LaBi2 (#65)
functional: r2SCAN+rVV10
interband imaginary permittivity ε″ at 3 eV: 15
interband imaginary permittivity ε″ at 5 eV: 7.6

YZnAl (P-6m2)
functional: DFT-r2SCAN
shear modulus: 60.2 GPa
modulus of elasticity in tension: 143 GPa
Poisson's ratio ν: 0.19
crystallographic density Dx: 4.88 g/cm³
bulk modulus: 74.3 GPa
universal anisotropy factor AU: 0.60

Mg2PdCu (#123)
functional: DFT-r2SCAN
shear modulus: 34.8 GPa
modulus of elasticity in tension: 92.4 GPa
Poisson's ratio ν: 0.33
crystallographic density Dx: 5.85 g/cm³
bulk modulus: 89.7 GPa
universal anisotropy factor AU: 3.4

Pr3Mn2Sb3O14 (#166)
functional: r2SCAN+U
effective mass of conduction electrons within the a–b plane: 0.40 m_e
me* along c: 0.45 m_e

Na2SeF6 (#162)
functional: DFT-r2SCAN
electron band mass: 1.80 m_e

Fr2AmF8 (I4/mmm)
functional: DFT-HSE06
calculated minimum direct band gap: 2.47 eV

Na3PrCl6 (R3)
functional: r2SCAN+rVV10
shortest Na–Cl bond length: 2.73 Å
shortest Pr–Cl bond length: 2.75 Å

HfNiPdZn (#119)
functional: DFT-r2SCAN
CIELAB lightness L*: 78
CIE 1976 a* coordinate: 2
CIELAB b*: 1
C*ab: 3

FePdAs (P21/m)
functional: DFT-r2SCAN
magnetic moment: 0.00 Bohr magnetons per atom

Zr5Ru4Pt (#123), 99Ru nuclear gamma resonance (NGR) spectrum
functional: DFT-r2SCAN
mean isomer shift δ with respect to metallic ruthenium: -0.04 mm/s

Mn3VS8 (P63mc)
functional: DFT-r2SCAN
magnitude of CQ(V): 2.37 MHz
highest nuclear quadrupole resonance frequency of vanadium: 0.507 MHz

BaBiP (#63)
functional: r2SCAN+rVV10
magnitude of CQ(Bi): 923 MHz
highest nuclear quadrupole resonance frequency of bismuth: 154 MHz
electric field gradient Vzz at P: 11.5 ×10²¹ V/m²
ηQ(P): 0.26

Ag2TeSe (P1)
functional: r2SCAN+rVV10
silver 4d density of states at the Fermi energy per eV per silver atom: 0.23
tellurium 5s density of states at the Fermi energy per eV per tellurium atom: 0.013
tellurium 5p density of states at the Fermi energy per eV per tellurium atom: 0.55
selenium 4p density of states at the Fermi energy per eV per selenium atom: 0.99

Ca2AgFeO3Se (#129)
functional: DFT-r2SCAN
Se 4p orbital occupancy per atom: 5.1
Se 4p-band center vs. VBM (occupied states): -2.30 eV

NaCN2H (#57)
functional: DFT-r2SCAN
C44: 13.2 GPa
C55: 13.7 GPa
C66: 15.6 GPa

RbBaPS4 (#62)
functional: r2SCAN+rVV10
Pugh's ductility index (B/G): 2.12
vl: 3.47 km/s
transverse acoustic velocity: 1.87 km/s
average sound speed v_avg: 2.08 km/s
T_Debye: 205 K
κL,min: 0.44 W/m·K